First-principles data

PdAlSn (space group R3m, No. 160)
functional: MS-PBEl
density of states within about 0.2 eV of the Fermi level: 0.393 states/eV per atom
mean Fermi velocity: 7.213 10⁵ m/s

CuCo2CrO4 (space group C2/m, No. 12), (001) biaxial strain, ε = +1.6%
functional: r2SCAN meta-GGA
remark: doubtful: the run may have ended in a false, metastable or unconverged electronic or spin state
density of states within about 0.2 eV of the Fermi level: 0.467 states/eV per atom
spin polarisation near the Fermi level: 49.78 %
largest spin moment on one atom: 2.096 μB

CuIrI6 (space group C2/m, No. 12)
functional: rev-vdW-DF2
density of states within about 0.2 eV of the Fermi level: 0.791 states/eV per atom

ScCu5 (space group F-43m, No. 216)
functional: r²SCAN-L
density of states within about 0.2 eV of the Fermi level: 0.619 states/eV per atom

PtNiCu2Al6 (space group P3m1), +1% biaxial strain in the (0001) plane
functional: TM
density of states within about 0.2 eV of the Fermi level: 0.198 states/eV per atom

YScAu2Si2 (space group P3m1), at 8 GPa
functional: r2SCAN meta-GGA
density of states within about 0.2 eV of the Fermi level: 0.402 states/eV per atom

Ba3In2Bi4 (space group C2/m), +1.5% uniaxial strain along [001]
functional: DFT (PBEsol)
density of states within about 0.2 eV of the Fermi level: 0.228 states/eV per atom
energy relative to the unstrained cell: 0.441 meV/atom
uniaxial stress, positive in tension: 0.352 GPa

Cu2Se3 (space group Immm, No. 71)
functional: AM05
density of states within about 0.2 eV of the Fermi level: 0.371 states/eV per atom

Hf2NbAl (space group Cmcm), -1% uniaxial strain along [001]
functional: TASK
density of states within about 0.2 eV of the Fermi level: 0.685 states/eV per atom

CuNb (space group Pm-3m, No. 221)
functional: DFT-LDA
density of states within about 0.2 eV of the Fermi level: 0.665 states/eV per atom
mean Fermi velocity: 4.204 10⁵ m/s

Pb2NbO4 (space group I4/mmm), on the lattice of Ba2NbO4
functional: WC
density of states within about 0.2 eV of the Fermi level: 0.422 states/eV per atom

Sr2Fe2BiPN (space group Cm)
functional: r2SCAN meta-GGA
density of states within about 0.2 eV of the Fermi level: 0.291 states/eV per atom
spin polarisation near the Fermi level: 17.81 %
largest spin moment on one atom: 2.667 μB